First-principles data

KLiAgVO4 (I-4) | PBEsol+U (remark: doubtful: it includes the strain energy of another functional's geometry) | formation energy referenced to the I-42m phases of KAg2VO4 and KLi2VO4: -17.02 meV/atom
orthorhombic cesium palladium sulfide (Cs2PdS2) (Immm), phosphorus-on-sulfur substitution (PS), 1 of 14 replaced | WC (remark: doubtful: it includes the strain energy of another functional's geometry) | substitution energy E_sub: 1.87 eV
MgV2O4 (I41/amd), Al substituting for Mg, 1 in 4 | PBEsol (remark: not the ground state) | substitution energy E_sub: 0.28 eV
monoclinic francium selenide (Fr2Se3) (Cc), neutral oxygen interstitial (O_i), 30-atom host supercell, Se-rich regime | r2SCAN+D4 (remark: doubtful: it includes the strain energy of another functional's geometry) | ΔE_f: -1.27 eV
triclinic intermetallic Pd7Cu4In(001) surface (P-1), thickness t = 6.6 Å | HSE06 | calculated energy gap: 0.00 eV
orthorhombic intermetallic Ta2WPt (Ama2) | PBEsol | heat of formation: -0.29 eV/atom
tetragonal KNaLaNbO5 (P4/nmm), tin-on-niobium substitution (SnNb), 1 of 4 replaced | r2SCAN | net spin magnetic moment per cell: 1 μ_B | maximum spin magnetic moment on a single atom: 0.112 μ_B
Li2VGeO5 (P4/nmm), Bi substituting for Ge, 1 in 4 | r2SCAN+rVV10 | net spin magnetic moment per cell: 3 μ_B | maximum spin magnetic moment on a single atom: 0.601 μ_B
hexagonal tantalum niobium molybdenum phosphide (TaNbMo4P6) (P-6m2), neutral molybdenum vacancy (VMo) (site 1 of 2), 48-atom supercell, elemental reference states | SOGGA (remark: doubtful: it includes the strain energy of another functional's geometry) | ΔE_f: 3.20 eV
orthorhombic Cd2Zn3S2Se3 (Imm2) | M06-2X | calculated maximum bandgap in the neighbourhood of the Fermi energy: 4.441 eV | calculated highest occupied to lowest unoccupied eigenvalue gap: 4.441 eV
monoclinic CuSiO3 (P21/m) | LDA+U (remark: not the ground state) | maximum spin magnetic moment on a single atom: 0.675 μ_B
rhombohedral intermetallic Ca2MgAl3 (R-3m) | LDA | DOS near E_F (about ±0.4 eV): 0.544 states/eV per atom
Ni2AgCuIn8 (P422) | r2SCAN+rVV10 | heat of formation: -0.09 eV/atom
Ga8NAs7 (R3) | PBEsol | calculated highest occupied to lowest unoccupied eigenvalue gap: 0.000 eV
tetragonal LaPd2SbP(100) surface (P4/nmm), thickness t = 6.7 Å | PBEsol (remark: doubtful) | DOS near E_F (about ±0.2 eV): 0.465 states/eV per atom
tetragonal nickel silver silicide (Ni2AgSi) (P4/mmm), (110) surface plane, thickness t = 3.9 Å | LDA | DOS near E_F (about ±0.2 eV): 0.625 states/eV per atom